First-principles data

Formula & Space group & Functional & Remark & Mixing energy relative to W$_2$SiN and W$_2$SiC in the Pmm2 structure [meV atom⁻¹] \\
\hline
W6Si3CN2 & P2 & DFT (LDA) & doubtful: it includes the strain energy of another functional's geometry & -11.11 \\